Calculated properties

- m-zirconium(IV) oxide, nitrogen atom occupying an oxygen lattice site paired with a scandium atom occupying a zirconium lattice site, charge +1, spin 1/2, on the O site with 3 Zr at a mean 2.09 Å, about C1 symmetry, nucleus: Zr with 7 O at 2.04 to 2.29 Å, 3.11 Å from the atom with the most spin: HSE06 (remark: the isotropic part lacks core polarization) b(⁹¹Zr) (axial hf coupling, A∥ = a + 2b) -2.84 MHz
- m-hafnium(IV) oxide, tungsten atom occupying a hafnium lattice site paired with a zirconium atom occupying a hafnium lattice site, charge +1, spin 1/2, about C1 symmetry, nucleus: Zr with 7 O at 2.04 to 2.29 Å, part of the defect, 3.45 Å from the atom with the most spin: DD-PBE0 on HSE06 geometries (remark: hardly checked against measurements for such a metal; the isotropic part lacks core polarization) b(⁹¹Zr) (axial hf coupling, A∥ = a + 2b) -0.22 MHz
- hafnium zirconate (Pc, #7), gallium atom occupying a hafnium lattice site paired with an oxygen-site vacancy, polar orthorhombic phase, Hf and Zr in alternate (001) planes, charge -2, spin 1/2, on the O site with 2 Hf and 1 Zr at a mean 2.11 Å, about C1 symmetry, nucleus: Zr with 7 O at 2.05 to 2.30 Å, with the most spin: HSE06 (remark: hardly checked against measurements for such a metal; the orbital term is left out, and may be large; the isotropic part lacks core polarization) b(⁹¹Zr) (axial hf coupling, A∥ = a + 2b) -12.6 MHz
- zircon-type ZrSiO4, nitrogen atom occupying an oxygen lattice site paired with an yttrium atom occupying a zirconium lattice site, charge 0, spin 1, about Cs symmetry, nucleus: Zr with 7 O at 2.06 to 2.30 Å and 1 N at 2.26 Å, 2.26 Å from the atom with the most spin: HSE06 (remark: the isotropic part lacks core polarization) b(⁹¹Zr) (axial hf coupling, A∥ = a + 2b) 0.49 MHz
- alpha-quartz silicon(IV) oxide (P3_221, #154), arsenic atom occupying a silicon lattice site paired with a zirconium atom occupying a silicon lattice site, charge 0, spin 1/2, about C1 symmetry, nucleus: Zr with 5 O at 1.92 to 2.84 Å, part of the defect, 3.25 Å from the atom with the most spin: HSE06 (remark: this charge is never the stable one; the isotropic part lacks core polarization) b(⁹¹Zr) (axial hf coupling, A∥ = a + 2b) -0.21 MHz